Simulation summary

SnGeS4 (No. 88), two-dimensional (2D) nanosheet, 2 monolayers
functional: rev-vdW-DF2
E_vac − E_VBM: 5.71 eV

Mg3H2Cl4, (100)-oriented film, ≈7-Å-thick layer, indices in the ordered crystal's lattice basis
functional: PBE+D3(BJ)
E_vac − E_VBM: 7.59 eV